[r²SCAN + SOC] PBr₇ (phosphorus heptabromide) (Pnma, No. 62): valence spin splitting = 0.00 meV, valence spin splitting coefficient α = 0.00 eV Å, conduction spin splitting = 0.00 meV, conduction spin splitting coefficient α = 0.00 eV Å
[r²SCAN + SOC] Cs₃TcH₈ (I-42m, No. 121): valence spin splitting = 0.00 meV, conduction spin splitting = 0.00 meV
[r²SCAN + SOC] caoxite (CaC₂O₄·3H₂O): valence spin splitting = 0.00 meV, valence spin splitting coefficient α = 0.00 eV Å, conduction spin splitting = 0.00 meV, conduction spin splitting coefficient α = 0.00 eV Å
[r²SCAN + SOC] P₂Se₃ (diphosphorus triselenide) (P2₁/c, No. 14): valence spin splitting = 0.00 meV, valence spin splitting coefficient α = 0.00 eV Å, conduction spin splitting = 0.00 meV, conduction spin splitting coefficient α = 0.00 eV Å
[r²SCAN + SOC] Ca5SiO4(PO4)2 (P212121): valence spin splitting = 0.00 meV, conduction spin splitting = 0.00 meV
[r²SCAN + SOC] Sr₄HfTi₃O₁₂ (Cmmm, No. 65): valence spin splitting = 0.00 meV, valence spin splitting coefficient α = 0.00 eV Å, conduction spin splitting = 0.00 meV, conduction spin splitting coefficient α = 0.00 eV Å
[r²SCAN + SOC] BaSrMgS₃ (Pnma, No. 62): valence spin splitting = 0.00 meV, valence spin splitting coefficient α = 0.00 eV Å, conduction spin splitting = 0.00 meV, conduction spin splitting coefficient α = 0.00 eV Å
[r²SCAN + SOC] KIn2GaBr4 (P2/m): valence spin splitting = 0.00 meV, valence spin splitting coefficient α = 0.00 eV Å, conduction spin splitting = 0.00 meV, conduction spin splitting coefficient α = 0.00 eV Å
[r²SCAN + SOC] PaGeO₄Cl (C2/m, No. 12): valence spin splitting = 0.00 meV, valence spin splitting coefficient α = 0.00 eV Å, conduction spin splitting = 0.00 meV, conduction spin splitting coefficient α = 0.00 eV Å
[r²SCAN + SOC] AlGeP (P3m1, No. 156): valence spin splitting = 0.00 meV, conduction spin splitting = 0.00 meV
[r²SCAN + SOC] CsAgBr2 (P4/nmm): valence spin splitting = 0.00 meV, valence spin splitting coefficient α = 0.00 eV Å, conduction spin splitting = 0.00 meV, conduction spin splitting coefficient α = 0.00 eV Å
[r²SCAN + SOC] C₄H₄CdN₄O₆ (P2₁/c, No. 14): valence spin splitting = 0.00 meV, valence spin splitting coefficient α = 0.00 eV Å, conduction spin splitting = 0.00 meV, conduction spin splitting coefficient α = 0.00 eV Å
[r²SCAN + SOC] C16H12N2O (P1): valence spin splitting = 0.00 meV, conduction spin splitting = 0.00 meV
[r²SCAN + SOC] Mg₃Nb₂O₈ (C2/m, No. 12): valence spin splitting = 0.00 meV, valence spin splitting coefficient α = 0.00 eV Å, conduction spin splitting = 0.00 meV, conduction spin splitting coefficient α = 0.00 eV Å
[r²SCAN + SOC] Cs3SrCu2(SCN)7 (I-42m): valence spin splitting = 0.00 meV, conduction spin splitting = 0.00 meV
[r²SCAN + SOC] LiAg2AlF6 (Fm-3m): valence spin splitting = 0.00 meV, valence spin splitting coefficient α = 0.00 eV Å, conduction spin splitting = 0.00 meV, conduction spin splitting coefficient α = 0.00 eV Å
[r²SCAN + SOC] BaCeGeO₅ (C2/c, No. 15): valence spin splitting = 0.00 meV, valence spin splitting coefficient α = 0.00 eV Å, conduction spin splitting = 0.00 meV, conduction spin splitting coefficient α = 0.00 eV Å
[r²SCAN + SOC] Ba2GeO4 (P21/m): valence spin splitting = 0.00 meV, valence spin splitting coefficient α = 0.00 eV Å, conduction spin splitting = 0.00 meV, conduction spin splitting coefficient α = 0.00 eV Å
[r²SCAN + SOC] Hg₇P₆Br₄ (P2₁/c, No. 14): valence spin splitting = 0.00 meV, valence spin splitting coefficient α = 0.00 eV Å, conduction spin splitting = 0.00 meV, conduction spin splitting coefficient α = 0.00 eV Å
[r²SCAN + SOC] CsPd₂Cl₅ (Pnma, No. 62): valence spin splitting = 0.00 meV, valence spin splitting coefficient α = 0.00 eV Å, conduction spin splitting = 0.00 meV, conduction spin splitting coefficient α = 0.00 eV Å
[r²SCAN + SOC] C₈H₁₄F₃PS (P-1, No. 2): valence spin splitting = 0.00 meV, valence spin splitting coefficient α = 0.00 eV Å, conduction spin splitting = 0.00 meV, conduction spin splitting coefficient α = 0.00 eV Å
[r²SCAN + SOC] BaP (C2/m, No. 12): valence spin splitting = 0.00 meV, valence spin splitting coefficient α = 0.00 eV Å, conduction spin splitting = 0.00 meV, conduction spin splitting coefficient α = 0.00 eV Å
[r²SCAN + SOC] C₁₀H₈N₆O₇ (P-1, No. 2): valence spin splitting = 0.00 meV, valence spin splitting coefficient α = 0.00 eV Å, conduction spin splitting = 0.00 meV, conduction spin splitting coefficient α = 0.00 eV Å
[r²SCAN + SOC] La₂AlN₃ (C2/c, No. 15): valence spin splitting = 0.00 meV, valence spin splitting coefficient α = 0.00 eV Å, conduction spin splitting = 0.00 meV, conduction spin splitting coefficient α = 0.00 eV Å
[r²SCAN + SOC] Cs₄TlSbCl₁₂ (I4₁/amd, No. 141): valence spin splitting = 0.00 meV, valence spin splitting coefficient α = 0.00 eV Å, conduction spin splitting = 0.00 meV, conduction spin splitting coefficient α = 0.00 eV Å
[r²SCAN + SOC] C₇H₁₁Cl₃O (P-1, No. 2): valence spin splitting = 0.00 meV, valence spin splitting coefficient α = 0.00 eV Å, conduction spin splitting = 0.00 meV, conduction spin splitting coefficient α = 0.00 eV Å
[r²SCAN + SOC] C₁₂H₈ClNO₅S (P-1, No. 2): valence spin splitting = 0.00 meV, valence spin splitting coefficient α = 0.00 eV Å, conduction spin splitting = 0.00 meV, conduction spin splitting coefficient α = 0.00 eV Å
[r²SCAN + SOC] K₅CuO₂Se (P4/mmm, No. 123): valence spin splitting = 0.00 meV, valence spin splitting coefficient α = 0.00 eV Å, conduction spin splitting = 0.00 meV, conduction spin splitting coefficient α = 0.00 eV Å
[r²SCAN + SOC] C8H4F3NO3 (Pnma): valence spin splitting = 0.00 meV, valence spin splitting coefficient α = 0.00 eV Å, conduction spin splitting = 0.00 meV, conduction spin splitting coefficient α = 0.00 eV Å
[r²SCAN + SOC] Ca₃Zr₂SnN₆ (C2/m, No. 12): valence spin splitting = 0.00 meV, valence spin splitting coefficient α = 0.00 eV Å, conduction spin splitting = 0.00 meV, conduction spin splitting coefficient α = 0.00 eV Å
[r²SCAN + SOC] Sr2AcAlO5 (I4/mcm): valence spin splitting = 0.00 meV, valence spin splitting coefficient α = 0.00 eV Å, conduction spin splitting = 0.00 meV, conduction spin splitting coefficient α = 0.00 eV Å
[r²SCAN + SOC] AgAsS₂ (C2/c, No. 15): valence spin splitting = 0.00 meV, valence spin splitting coefficient α = 0.00 eV Å, conduction spin splitting = 0.00 meV, conduction spin splitting coefficient α = 0.00 eV Å